Computed values

atomic H on the Al-terminated (001) facet of θ-CuAl2 pre-dosed with 8.2 N per nm², 1.46 nm² cell by rev-vdW-DF2 (remark: the surface itself rearranges; the layer rearranges into a lower form than its reference; the search may have missed a lower arrangement of the layer; may include a further rebuilding of the surface) => shortest bond from adsorbate H to surface Al 1.76 Å